Q: What does ωB97M-V/SMD//B3LYP-D4 give for the intermediate in the aqueous oxidation of the Si-P bond of SiH2(OH)-PH2 (a cluster model of phosphorus-doped silicon) by H2O2 with HCl (3 further explicit waters, etchant at 1 mol/L, its parts already together, multistep oxidation; at this point: adduct)?
A: The Wiberg bond index of the Si–P bond to the leaving group is 0.94, the IAO charge on the central Si atom is 0.98 e and the q_IAO(leaving P) is -0.14 e.

Task: estimate the ωB97M-V/SMD//B3LYP-D4 result for the second transition state in the aqueous oxidation of the Si-P bond of SiH2(OH)-PH2 (a cluster model of phosphorus-doped silicon) by ClO⁻ (3 further explicit waters, etchant at 1 mol/L, multistep oxidation; at this point: P-O forms, Si-P breaks and O-Cl breaks).
Answer: Wiberg bond index of the Si–P bond to the leaving group 0.76, IAO charge on the central Si atom 1.07 e and q_IAO(leaving P) -0.20 e